Within rev-vdW-DF2, an overlayer of SiF on Si-terminated NiSi2(111) (simulation cell of 1.15 nm² in the surface plane) (remark: not checked against measurements) is found to have a mean energy of formation per adspecies at a surface density of 0.9 nm⁻², relative to HF(g), SiH4(g) and H2(g) of -1.03 eV, a mean energy of formation per adspecies at a surface density of 5.2 nm⁻², relative to HF(g), SiH4(g) and H2(g) of -1.51 eV, a mean energy of formation per adspecies at a surface density of 7.8 nm⁻², relative to HF(g), SiH4(g) and H2(g) of -1.31 eV, a mean energy of formation per adspecies at a surface density of 10.4 nm⁻², relative to HF(g), SiH4(g) and H2(g) of -1.23 eV and a mean energy of formation per adspecies at a surface density of 12.2 nm⁻², relative to HF(g), SiH4(g) and H2(g) of -1.06 eV.

Within RPBE//rev-vdW-DF2, OH(ads) on δ-Ni2Si(100), Ni termination, axes chosen so that b < a < c (simulation cell of 1.05 nm² in the surface plane) (remark: not checked against measurements) is found to have an average formation energy per adsorbed species at 1.0 per square nanometre, relative to H2O and H2 in the gas phase of -0.26 eV, an average formation energy per adsorbed species at 3.8 per square nanometre, relative to H2O and H2 in the gas phase of -0.30 eV and an average formation energy per adsorbed species at 5.7 per square nanometre, relative to H2O and H2 in the gas phase of -0.21 eV.

H adlayer on the mixed Hf/N-terminated HfN(100) surface (simulation cell of 1.03 nm² in the surface plane) was studied in RPBE//rev-vdW-DF2 (remark: not checked against measurements; the program warned about an electronic state), where its average formation energy per adsorbed species at 17.5 per square nanometre, relative to H2 in the gas phase equals -0.12 eV, its average formation energy per adsorbed species at 19.5 per square nanometre, relative to H2 in the gas phase equals -0.11 eV and its average formation energy per adsorbed species at 23.4 per square nanometre, relative to H2 in the gas phase equals -0.01 eV.

B adatom overlayer on Cu(111) (simulation cell of 0.9 nm² in the surface plane) was studied in rev-vdW-DF2 (remark: lies above a mixture of thinner and denser layers in rev-vdW-DF2), where its average formation energy per adsorbed species at 17.7 per square nanometre, relative to BH3 and H2 in the gas phase equals -0.73 eV and its average formation energy per adsorbed species at 22.2 per square nanometre, relative to BH3 and H2 in the gas phase equals -0.76 eV.

acetylacetonate adsorbates on iridium (111) (1.03 nm² cell, acac: acetylacetonate) was studied in rev-vdW-DF2 (remark: not checked against measurements; at best metastable in rev-vdW-DF2; a forced packing, past saturation), where its mean energy of formation per adspecies at a surface density of 4.8 nm⁻², relative to CH4(g), H2O(g) and H2(g) equals 5.44 eV.

Within r2SCAN+rVV10//rev-vdW-DF2, SiH3 adsorbed on Ru(10-15) (simulation cell of 1.35 nm² in the surface plane) (remark: at best metastable in rev-vdW-DF2) is found to have an average formation energy per adsorbed species at 0.7 per square nanometre, relative to SiH4 and H2 in the gas phase of -2.77 eV, an average formation energy per adsorbed species at 5.2 per square nanometre, relative to SiH4 and H2 in the gas phase of -2.58 eV and an average formation energy per adsorbed species at 5.9 per square nanometre, relative to SiH4 and H2 in the gas phase of -2.55 eV.

Within rev-vdW-DF2, adsorbed layer of C atoms on Al-terminated NiAl(100) (simulation cell of 1.0 nm² in the surface plane) (remark: not checked against measurements) is found to have an average formation energy per adsorbed species at 1.0 per square nanometre, relative to CH4 and H2 in the gas phase of 1.03 eV, an average formation energy per adsorbed species at 4.0 per square nanometre, relative to CH4 and H2 in the gas phase of 1.33 eV, an average formation energy per adsorbed species at 6.0 per square nanometre, relative to CH4 and H2 in the gas phase of 1.57 eV, an average formation energy per adsorbed species at 8.0 per square nanometre, relative to CH4 and H2 in the gas phase of 1.68 eV and an average formation energy per adsorbed species at 12.1 per square nanometre, relative to CH4 and H2 in the gas phase of 2.26 eV.

Within RPBE//rev-vdW-DF2, an adlayer of atomic I on W(110) (1.14 nm² cell) is found to have an average formation energy per adsorbed species at 6.1 per square nanometre, relative to I2 in the gas phase of -1.69 eV, an average formation energy per adsorbed species at 7.0 per square nanometre, relative to I2 in the gas phase of -1.56 eV and an average formation energy per adsorbed species at 7.9 per square nanometre, relative to I2 in the gas phase of -1.32 eV.

an adlayer of SiH3 on Si-terminated TaSi2(10-12) (1.53 nm² cell) was studied in optB88-vdW//rev-vdW-DF2 (remark: not checked against measurements; the surface itself rearranges; at best metastable in rev-vdW-DF2), where its average formation energy per adsorbed species at 9.2 per square nanometre, relative to SiH4 and H2 in the gas phase equals -0.10 eV.

Al(CH3) adsorbed on Mo(321) (simulation cell of 1.11 nm² in the surface plane) was studied in RPBE//rev-vdW-DF2 (remark: not checked against measurements), where its E_form per adsorbate (mean, 10.8 nm⁻², reference states Al(s), CH4(g), H2(g)) equals 0.00 eV, its E_form per adsorbate (mean, 11.7 nm⁻², reference states Al(s), CH4(g), H2(g)) equals 0.18 eV and its E_form per adsorbate (mean, 12.6 nm⁻², reference states Al(s), CH4(g), H2(g)) equals 0.36 eV.

Within r2SCAN+rVV10//rev-vdW-DF2, an adlayer of Cp on Si/Ti-terminated C54-TiSi2(131) (axes a < b < c) (simulation cell of 1.11 nm² in the surface plane) (remark: not checked against measurements) is found to have an average formation energy per adsorbed species at 0.9 per square nanometre, relative to CH4 and H2 in the gas phase of 4.55 eV, an average formation energy per adsorbed species at 1.8 per square nanometre, relative to CH4 and H2 in the gas phase of 4.63 eV, an average formation energy per adsorbed species at 2.7 per square nanometre, relative to CH4 and H2 in the gas phase of 5.11 eV and an average formation energy per adsorbed species at 3.6 per square nanometre, relative to CH4 and H2 in the gas phase of 5.44 eV.

the OH-covered N-terminated ε-TaN(10-11) surface (simulation cell of 1.12 nm² in the surface plane) was studied in RPBE//rev-vdW-DF2 (remark: not checked against measurements; at best metastable in rev-vdW-DF2), where its average formation energy per adsorbed species at 11.6 per square nanometre, relative to H2O and H2 in the gas phase equals -0.87 eV and its average formation energy per adsorbed species at 12.5 per square nanometre, relative to H2O and H2 in the gas phase equals -0.70 eV.

SiF adsorbed on Rh(111) (simulation cell of 1.01 nm² in the surface plane) was studied in r2SCAN+rVV10//rev-vdW-DF2 (remark: the surface itself rearranges; the slab's lower magnetic state isn't used), where its mean energy of formation per adspecies at a surface density of 11.9 nm⁻², relative to HF(g), SiH4(g) and H2(g) equals -2.90 eV.

Within optB88-vdW//rev-vdW-DF2, an adlayer of MoCp on Si-terminated hexagonal MoSi2(10-11) (simulation cell of 1.07 nm² in the surface plane) (remark: not checked against measurements; the surface itself rearranges) is found to have an E_form per adsorbate (mean, 4.7 nm⁻², reference states Mo(s), CH4(g), H2(g)) of 5.15 eV.

Within optB88-vdW//rev-vdW-DF2, F adlayer on the mixed Co/Si-terminated CoSi2(110) surface (simulation cell of 1.21 nm² in the surface plane) (remark: not checked against measurements; the surface itself rearranges) is found to have an average formation energy per adsorbed species at 9.9 per square nanometre, relative to F2 in the gas phase of -3.84 eV and an average formation energy per adsorbed species at 13.2 per square nanometre, relative to F2 in the gas phase of -3.76 eV.

Within optB88-vdW//rev-vdW-DF2, Al* on Al/Ir-terminated IrAl(110) (simulation cell of 1.02 nm² in the surface plane) (remark: not checked against measurements) is found to have an average formation energy per adsorbed species at 1.0 per square nanometre, referred to solid aluminum of -0.91 eV, an average formation energy per adsorbed species at 3.9 per square nanometre, referred to solid aluminum of -0.80 eV, an average formation energy per adsorbed species at 9.8 per square nanometre, referred to solid aluminum of -0.52 eV, an average formation energy per adsorbed species at 11.7 per square nanometre, referred to solid aluminum of -0.51 eV, an average formation energy per adsorbed species at 13.7 per square nanometre, referred to solid aluminum of -0.44 eV and an average formation energy per adsorbed species at 15.6 per square nanometre, referred to solid aluminum of -0.42 eV.